Calculated properties

We ran r2SCAN on Mo3W5 [Pmm2] and found that its density is 15.62 g/cm³, its mean distance to the nearest neighbour is 2.593 Å, its lattice constant a is 5.026 Å, its lattice constant b is 5.063 Å, its lattice constant c is 5.044 Å and its mean distance from the Mo site to its 14 nearest neighbours is 2.932 Å. When MgScPdZn [Imm2] is calculated with r2SCAN, the density is 5.822 g/cm³, the mean distance to the nearest neighbour is 2.816 Å, the mean distance from Sc to its 8 nearest neighbours is 2.816 Å and the mean distance from Mg to its 8 nearest neighbours is 2.816 Å. We ran r2SCAN on LiAlTe₂ [P3̄m1] and found that its density is 4.947 g/cm³, its mean distance to the nearest neighbour is 2.855 Å, its lattice constant a is 4.042 Å, its lattice constant c is 6.859 Å and its mean distance from the Te site to its 6 nearest neighbours is 2.898 Å. We ran r2SCAN on MgGa₂GeN₄ [I4̄2m] and found that its density is 5.250 g/cm³, its mean distance to the nearest neighbour is 1.915 Å, its lattice constant a is 4.578 Å, its lattice constant c is 8.827 Å and its mean distance from the Ga site to its 4 nearest neighbours is 1.959 Å. We ran PBEsol on W₃GeO₈ [Immm] and found that its density is 9.726 g/cm³, its mean distance to the nearest neighbour is 1.927 Å, its lattice constant a is 5.937 Å, its lattice constant b is 6.433 Å, its lattice constant c is 6.724 Å and its mean distance from Ge to its 6 nearest neighbours is 1.876 Å. We ran r2SCAN on W₃TiC₄ [P6̄m2] and found that its density is 12.83 g/cm³, its mean distance to the nearest neighbour is 2.181 Å, its lattice constant a is 2.932 Å, its lattice constant c is 11.26 Å and its mean distance from the Ti site to its 6 nearest neighbours is 2.230 Å. When CdSb₂ [Pna2₁] is calculated with HSE06, the density is 5.472 g/cm³, the mean distance to the nearest neighbour is 2.803 Å, the lattice constant a is 11.22 Å, the lattice constant b is 6.221 Å, the lattice constant c is 6.189 Å and the mean distance from Cd to its 4 nearest neighbours is 2.850 Å. When MgGa₂ [P6/mmm] is calculated with r2SCAN, the density is 5.011 g/cm³, the mean distance to the nearest neighbour is 2.737 Å, the lattice constant a is 4.492 Å, the lattice constant c is 3.105 Å and the mean distance from the Ga site to its 3 nearest neighbours is 2.594 Å.